DFT results

Crystal & Space group & Case & Method & Remark & Result \\
\hline
ferroelectric orthorhombic HfO$_{2}$ & - & complex of substitutional scandium on the hafnium site and an oxygen monovacancy, S = 1/2 center of charge +2 and roughly C1 symmetry, on the O site coordinated by 3 Hf at 2.10 Å on average & DD-PBE0 on HSE06 geometries & the electron may be partly the host's own & net spin on all the Hf atoms -0.03 electrons; net spin on all the O atoms 1.03 electrons; net spin on all the Sc atoms -0.01 electrons \\
HfZrO4 & Pc & La on Hf's site next to Sc on Hf's site, polar orthorhombic phase, Hf and Zr in alternate (001) planes, charge -1, spin 1/2, about C1 symmetry & DD-PBE0 on HSE06 geometries & this charge is never the stable one & net spin on all the Hf atoms -0.01 electrons; net spin on all the La atoms 0.03 electrons; net spin on all the O atoms 0.99 electrons; net spin on all the Sc atoms -0.01 electrons; net spin on all the Zr atoms -0.01 electrons \\